First-principles data

At the r2SCAN with semicore states level, a Zn atom (bonded to 4 O at 1.92 to 2.00 Å) in amorphous 1:1:2 indium-gallium-zinc oxide (no defects, quench #8) (remark: such values missed their lab check; a learned potential made the glass; the sign means little, as η is near 1) shows a C_Q(⁶⁷Zn) of -14.3 MHz.
At the LAK on r2SCAN geometries level, a Zn atom (bonded to 4 O; 3.92 Å from the defect) at interstitial H (charge -1; as a hydroxyl; nearest metals Ga at 2.2 Å, Ga at 2.5 Å, Zn at 2.6 Å, Zn at 2.6 Å and Zn at 2.9 Å) in a-GaZnO (Ga:Zn = 1:5) (remark: such values missed their lab check; a learned potential made the glass; it may ionize in a larger cell; metals trap two of the electrons, and in HSE06 such forms are almost never as stable as charge +1) shows a C_Q(⁶⁷Zn) of 23.1 MHz.
According to HSE06 on r2SCAN geometries, a Zn atom (bonded to 4 O; 3.73 Å from the defect) at an O vacancy with one H 3.9 Å away (charge -1; as H on metal; the missing O was bonded to 1 Ga and 3 Zn; the metals nearest to the vacant site are Zn at 1.5 Å, Zn at 1.6 Å, Zn at 1.8 Å, Zn at 2.0 Å and Zn at 3.3 Å) in a-GaZnO (Ga:Zn = 1:2) (remark: such values missed their lab check; a learned potential made the glass; metals trap two of the electrons, and in HSE06 such forms are almost never as stable as charge +1) has a C_Q(⁶⁷Zn) of 12.3 MHz.
According to HSE06 on r2SCAN geometries, a Zn atom (bonded to 4 O; 3.65 Å from the defect) at an O vacancy (charge 0; the missing O was bonded to 3 In; nearest metals In at 1.3 Å, In at 1.7 Å, In at 3.4 Å, Zn at 3.5 Å and In at 3.5 Å) in a-InZnO (In:Zn = 2:1) (remark: such values missed their lab check; a learned potential made the glass; the structure isn't a minimum in HSE06; it may ionize in a larger cell; includes a lasting rearrangement of the glass) has a C_Q(⁶⁷Zn) of 7.5 MHz.